W3MoS6Se2 (P3m1) by r2SCAN (remark: doubtful: it includes the strain energy of another functional's geometry) => formation energy from the elements -0.83 eV per atom
SrCaZr₂O₆ (Pmm2) by MACE-MPA-0 (machine-learned potential) => formation energy from the elements -3.33 eV per atom
Co₃AlSnS₂ (R3̄m) by PBE (remark: doubtful: it includes the strain energy of another functional's geometry) => formation energy from the elements -0.29 eV per atom
ScVH₂ (Pmmm) by r2SCAN (remark: doubtful: it includes the strain energy of another functional's geometry) => formation energy from the elements -0.26 eV per atom